DFT results

a bilayer of α-In2Se3 (fourfold side down) in AbBcA CbBaC stacking, sites lettered from the bottom, anions in capitals by LDA (remark: not checked against measurements; rough, as the gap is nearly or fully closed; a layer's own planes slip at some shifts, so it may keep its form only by symmetry) -> energy relative to AbBcA BaAcB stacking -1.40 meV per unit cell, interlayer spacing between the facing atomic planes 2.832 Å, electrostatic potential step (vacuum above minus below) -2111.1 mV, interlayer shear mode of rigid layers 13.7 cm-1, interlayer breathing mode of rigid layers 23.2 cm-1
one gold atom on an unsupported, defect-free monolayer of 1T-ZrS2 by HSE06+rVV10 on r²SCAN+rVV10 geometries (remark: not checked against measurements) -> barrier to pass through the sheet from where it lands 2.08 eV
outward hopping of atomic N at the Mo(111) facet, 1.9 N/nm², subsurface (≤ 2.15 Å deep) → surface, most stable site of each by RPBE + harmonic transition-state theory on rescaled rev-vdW-DF2 geometries and vibrations -> log10 of the rate constant in s⁻¹ (200 °C) -1.1, log10 of the rate constant in s⁻¹ (300 °C) 1.3, log10 of the rate constant in s⁻¹ (400 °C) 3.1
reaction HCOOH* → CHOH* + O* on Rh(211) precovered with 1.7 hfac per nm², 1.78 nm² cell, hfac: hexafluoroacetylacetonate by r²SCAN+rVV10//rev-vdW-DF2 (remark: not checked against measurements; the search may have missed a lower arrangement of the layer; the slab's lower magnetic state isn't used) -> reaction energy (each species adsorbed separately) 0.16 eV
a-Ta2O5 with an OH site density of 4.7 sites/nm², reaction C3H9Si* + H2O → C3H10OSi + H* at a full inhibitor layer of (dimethylamino)trimethylsilane (bound by SiMe3(NMe2) + H* → SiC3H9* + C2H7N; 3.9 per nm²), 1.27 nm² periodic slab, gas held at 10 Pa by transition-state theory on rev-vdW-DF2//r²SCAN+rVV10 (remark: r2SCAN+rVV10 missed its lab check on layers' densities and losses; a higher saddle may lie on the way; one patch of a glass that a learned potential made; the loss may only thin the layer; the slab has a lower form; with estimated vibrations) -> log10 of the net rate per site in s⁻¹, ignoring competing reactions (150 °C) -11.4, log10 of the net rate per site in s⁻¹, ignoring competing reactions (250 °C) -9.0, log10 of the net rate per site in s⁻¹, ignoring competing reactions (350 °C) -7.3, log10 of the net rate per site in s⁻¹, ignoring competing reactions (450 °C) -6.1
gas-phase reaction Ag(hfac)(py) → Ag(hfac) + pyridine, hfac: hexafluoroacetylacetonato, py: pyridine by a collision-limit estimate on ωB97M-V//PBE0-D3(BJ) (remark: not checked against measurements) -> log10 of an upper bound on the high-pressure rate constant in s⁻¹ (200 °C) 6.1, log10 of an upper bound on the high-pressure rate constant in s⁻¹ (300 °C) 8.3, log10 of an upper bound on the high-pressure rate constant in s⁻¹ (400 °C) 9.8
the transition state of the gas-phase protolysis TiCl4 + CH3CH(CH3)OH → Ti(CH3CH(CH3)O)Cl3 + HCl, singlet path by ωB97X-D3(BJ) -> H-Cl distance (forming bond) 1.48 Å, H-Cl Mayer bond order (forming bond) 0.60
gas-phase reaction SbH2(NCO) → SbH + HNCO by transition-state theory on r²SCAN-D4//PBE0-D3(BJ) (remark: not checked against measurements; the products need a change of spin) -> log10 of the high-pressure rate constant in s⁻¹ (200 °C) -7.5, log10 of the high-pressure rate constant in s⁻¹ (300 °C) -3.8, log10 of the high-pressure rate constant in s⁻¹ (400 °C) -1.2
isolated neutral Ga–Nb atom pair, vs. Ecm, classical scattering on the repulsive part of V(r), lowest state found by scalar-relativistic ωB97M-V (remark: not checked against measurements) -> momentum-transfer cross section (at 100 eV) 4.25 Å², momentum-transfer cross section (at 300 eV) 2.62 Å², momentum-transfer cross section (at 1000 eV) 1.43 Å², momentum-transfer cross section (at 3000 eV) 0.769 Å²
phosphosilicate glass with one P to eight Si (modelled as Si32P4O74), reaction P=O + NH3 → P(NH2)-OH of one molecule with one P=O bond, at one 1.45 Å bond picked as typical, with the attacked P bonded to 4 O, and the double bond's O to 1 P by transition-state theory on r²SCAN+rVV10 (remark: not checked against measurements; the glass is a bond-switching model; no tunnelling or back reaction) -> log10 of the prefactor in s⁻¹ (including the zero-point term, 25 °C) 12.1, log10 of the rate constant in s⁻¹ (once the molecule is beside the bond, 400 °C) -2.5, log10 of the rate per bond in s⁻¹ (in equilibrium with the gas at 1 bar, 400 °C) -5.3, log10 of the prefactor in s⁻¹ (including the zero-point term, 400 °C) 11.2, log10 of the rate constant in s⁻¹ (once the molecule is beside the bond, 900 °C) 3.0, log10 of the rate per bond in s⁻¹ (in equilibrium with the gas at 1 bar, 900 °C) -0.7
(0001) surface of β-Si3N4 with 6.0 OH and 6.0 NH groups per square nanometre, Mo(C6H6)2 adsorbed, 1.50 nm² periodic slab, gas held at 10 Pa by transition-state theory on ωB97M-V//r²SCAN+rVV10 (remark: not checked against measurements; a structure isn't fully relaxed; the slab has a lower form) -> log10 of the equilibrium fractional coverage by the intact molecule, ignoring reactions (250 °C) -6.1
aqueous-phase reaction Ge(OH)4 + H2O → Ge(OH)5⁻ + H⁺ by r²SCAN-D4/SMD//B3LYP-D4 with no outer waters and a literature proton hydration energy (remark: the same calculation in ωB97M-V/SMD missed its lab check; the method's mean absolute error on like measurements is 4.0 log units) -> pKa at 25 °C 10.8
a-TiO2 with an OH site density of 4.1 sites/nm², tetrakis(dimethylamido)titanium adsorbed on a full inhibitor layer of aniline (bound by aniline + OH* → C6H6N* + H2O; 2.7 per nm²), lateral cell area: 1.46 nm² by r²SCAN+rVV10 (remark: not checked against measurements; it binds more strongly between the inhibitors; one patch of a glass that a learned potential made) -> molecular adsorption energy (negative if bound) -1.13 eV
2×1-reconstructed (100) face of silicon with each row consisting of identically oriented OH–Si–Si–H dimers, band of the C-H stretch of CH2 bonded to C and N (the higher in wavenumber of 2 such; one mode per cell) at the reacting site after the step O-H* + Hf(NEtMe)4 → O-Hf(NEtMe)3* + HNEtMe, lateral cell size 1.2 nm² by r²SCAN+rVV10 (remark: not checked against measurements; this method's intensities are noisy on Si and Ge, and weak ones by twofold or more; the product may have lower forms) -> infrared intensity (per cell, field normal to the surface) 1.2 km/mol
Ta (space group Im-3m), free-standing 2.34 nm thick (110) film, 10 atomic layers, 300 K, current along [1-1-1] by r2SCAN (remark: not checked against measurements) -> ballistic conductance per width (Fermi level shifted by -0.2 eV) 45.4 G₀/nm, ballistic conductance per width (Fermi level shifted by -0.1 eV) 43.5 G₀/nm, ballistic conductance per width (Fermi level shifted by +0.1 eV) 39.3 G₀/nm, ballistic conductance per width (Fermi level shifted by +0.2 eV) 37.2 G₀/nm
AlN (space group P63mc), ordered alloy with Sc on 1 of 6 Al sites, wurtzite structure, neutral Al5ScN6 cell of symmetry P31m, in shear on (10-10) along [-12-10], other stresses relaxed by r2SCAN -> true shear stress (at 1.4% shear strain) 1.47 GPa, true shear stress (at 3.5% shear strain) 3.64 GPa, true shear stress (at 7% shear strain) 7.02 GPa, true shear stress (at 10.5% shear strain) 9.95 GPa, true shear stress (at 14% shear strain) 12.3 GPa, true shear stress (at 17.5% shear strain) 13.9 GPa